- lateral Zn diffusion within the coincidence-lattice interface of Ir(111) on Ti-terminated TiN(111), 16:13 coincidence cell, rotation angle 13.9°, TiN strained by 0.8% and 0.8%: r2SCAN (remark: this method missed its lab check; an idealized interface; metastable, as the host can rebuild around the defect) E(Zn_Ir + V_Ir pair) − E(most stable Zn state there) 1.25 eV
- amorphous SiO₂ slab carrying 4.1 F atoms per nm² of surface, etch step (*O)2SiF2 + CF4(g) → (*O)SiF3 + *OCF3 (CF4 breaking the Si-O back bond; once the site has reacted with 1 HF), Si site, starting coordination 2 F (1.56, 1.57 Å) + 2 O (1.60, 1.60 Å), rupture of the 1.60 Å bond, lateral cell area 1.45 nm²: r2SCAN+rVV10 (remark: this method missed its lab check on barriers; one patch of a glass that a learned potential made; one site of one small amorphous model; the surface is metastable, as it has a lower form) reaction barrier measured from the adsorbed initial state 3.10 eV, ΔE‡ measured from the separated reactants 2.78 eV, reverse activation energy 3.14 eV, Ea,overall (largest value of later-state energy minus earlier-state energy) 3.10 eV
- monoclinic hafnia (P2₁/c), S at the O position paired with C at the O position, charge +1, spin 1/2, on the O site with 3 Hf at a mean 2.08 Å and the O site with 3 Hf at a mean 2.08 Å, about C1 symmetry, nucleus: C with 1 S at 1.72 Å and 3 Hf at 2.20 to 2.37 Å, part of the defect and with the most spin: r2SCAN on HSE06 geometries local spin population from Voronoi analysis 0.623 electrons
- θ-Al2O3 (C2/m), Hf on Al's site next to Si on Al's site, in its lowest form at each charge: HSE06 (remark: not checked against measurements) E(−1/−2) - E_VBM 6.28 eV, ∂(ε(-1/-2) − E_VBM)/∂P 11 meV/GPa, pressure coefficient of the (-1/-2) transition level relative to the conduction band, as depth below the CBM 35 meV/GPa